Computed values

Within DFT-PBEsol, the band of the Ga-O stretch of OH bonded to Ga and W (mixed with the antisymmetric W-F stretch of F bonded to W; Ga-F stretch of F bonded to Ga and W; one mode per cell) at the reacting site after the step O-H* + WF6 → O-WF5* + HF on a-InGaZnO4 terminated by OH at an areal density of 6.9 nm⁻² (cell area 1.2 nm²) (remark: one small patch, and a learned potential made the glass; the product may have lower forms) is found to have a mean length of the stretching bonds of 1.964 Å.